Sr3Si5 (space group Cmcm) by r2SCAN -> number of 3p electrons per silicon atom in filled states 3.2, silicon 3p band centre (filled states only, Fermi level at zero) -3.14 eV
SrAt2·2H2O (space group C2/c) by r2SCAN -> number of 2p electrons per oxygen atom in filled states 5.0, occupied O 2p band center relative to the valence band maximum -6.64 eV, number of 1s electrons per hydrogen atom in filled states 0.4, occupied H 1s band center relative to the valence band maximum -9.06 eV, number of 6p electrons per astatine atom in filled states 5.7, occupied At 6p band center relative to the valence band maximum -1.56 eV
Ta3PdCu (space group I4mm) by r2SCAN -> number of 5d electrons per tantalum atom in filled states 4.0, tantalum 5d band centre (filled states only, Fermi level at zero) -2.19 eV, number of 4d electrons per palladium atom in filled states 9.2, palladium 4d band centre (filled states only, Fermi level at zero) -3.75 eV, number of 3d electrons per copper atom in filled states 9.6, copper 3d band centre (filled states only, Fermi level at zero) -3.28 eV
MnNpBr6 (space group R-3) by r²SCAN+U+rVV10 -> energy above the convex hull 12 meV per atom, calculated density 5.28 g cm⁻³, E_form (SOC) -1.454 eV atom⁻¹